Computed values

HSE06 on r2SCAN geometries gives a Ga atom (bonded to 5 O at 1.88 to 2.03 Å) in amorphous indium-gallium oxide (1:2 In:Ga) (defect-free, quenched sample 5) (remark: such values missed their lab check; a learned potential made the glass) a C_Q (e²qQ/h) of ⁷¹Ga of -14.9 MHz.
rev-vdW-DF2 predicts that the surface reaction W(CH3)6_ad → W(CH2)(CH3)5_ad + H_ad on Si-terminated WSi2(112) (tetragonal phase) in the presence of 6.4 coadsorbed Cl per nm² (1.24 nm² cell) (remark: this method missed its lab check on clean surfaces' barriers; the layer has a lower arrangement that the search missed; the surface itself rearranges; the layer rearranges into a higher form than its reference, and a lower one may exist; may include a further rebuilding of the surface; only an estimate, as no saddle converged; the clean surface's value is doubtful) has a TS energy shift, covered minus clean surface, gas-referenced of 0.56 eV.
r2SCAN+rVV10 predicts that a surface Co atom (bonded to 9 Co, and to 2 C and Ru of the adsorbate; 0.3 Å above the adsorbate-free surface's top heavy atom) beside intact adsorbed RuCp2 on pristine Co(0001) (coverage 1.19 per nm²) (remark: partly dissociated, with a bond stretched by over 18%; at best metastable, as a reacted form is lower) has a Co-Co bond length (min) of 2.44 Å, a d_max(Co–Co) of 2.62 Å, a minimum substrate–adsorbate bond length d(Co–C) of 2.21 Å, a Co-C bond length to adsorbate (max) of 2.33 Å and a substrate–adsorbate bond distance d(Co–Ru) of 2.50 Å.
DFT-LDA gives strontium-doped ZrO2 in the polar Pca2_1 phase, Sr on 6.25% of cation sites with compensating V_O on 3.12% of O sites ((111) film at 0% biaxial strain, one quasi-random Zr30Sr2O62 cell, uniform polarization reversal with oxygen crossing the cation planes, through Pbcm) (remark: the same calculation in r2SCAN+rVV10 missed its lab check; real films switch at far lower fields) an intrinsic coercive field for forward switching, from the steepest slope of the energy path of 17.1 MV/cm and an intrinsic coercive field from max. dE/dP along the path, backward switching of 15.8 MV/cm.
RPBE//rev-vdW-DF2 gives the reaction Rh(hfac)(CO)2* → Rh(CF3C(O)CC(CF3)O)(CO)2* + H* on Rh(211) precovered with 11.2 B per nm² (1.78 nm² cell, hfac: hexafluoroacetylacetonate) (remark: the surface itself rearranges) an activation energy from the adsorbed reactant of 1.48 eV and an apparent activation energy relative to the gas-phase reactant of 0.93 eV.
r2SCAN ΔSCF on r2SCAN+rVV10 geometries predicts that a surface W atom (bonded to O and 10 W, and to S of the adsorbate; 1.1 Å below the adsorbate-free surface's top heavy atom) beside reacted EtSH (split into C2H5S (on W) and H (on W)) on O(2×1)/W(110) with threefold-hollow adsorption at θ_O = 0.5 (coverage 0.88 per nm²) (remark: its lab check passed, but had no case like this; other products may be lower) has a BE(W 4f7/2) relative to the Fermi edge with single-line experimental calibration of 31.59 eV, an E_B(W 4f7/2) − E_B(substrate W 4f7/2) of 0.20 eV, an initial-state term of ΔE_B(W 4f7/2) relative to the substrate line of 0.32 eV and a final-state (screening) contribution to the W 4f7/2 binding energy shift from the substrate line of -0.12 eV.
RPBE//rev-vdW-DF2 gives the reaction TiF4* + H* → TiF3* + HF* on Si-terminated C54-TiSi2(111) precovered with 17.6 H per nm² (1.36 nm² cell) (remark: the layer has a lower arrangement that the search missed; the barrier may be too high, as the path starts above the reactants' lowest state; the surface itself rearranges; the layer rearranges into a higher form than its reference, and a lower one may exist; the search may have missed a lower arrangement of the layer; may include a further rebuilding of the surface; a lower path, on which other bonds change too, may exist; the clean surface's value is doubtful; the barrier may be too low, as DFT didn't follow the whole path; it binds differently on the clean surface) a TS energy shift, covered minus clean surface, gas-referenced of 1.49 eV.
PBE0-D3(BJ)/SMD//B3LYP-D4 with no outer waters predicts that the aqueous conversion of [Ce(NO3)(OH)(H2O)6]²⁺ (distorted capped square antiprismatic, singlet, ligand bound by 2 O) to [Ce(NO3)(OH)(H2O)5]²⁺ (square antiprismatic, singlet, ligand bound by 2 O) (balanced by liquid water; ligand, in any protonation state: nitrate) (remark: not checked against measurements) has a ΔG⦵ at 25 °C of 3.8 kJ mol⁻¹.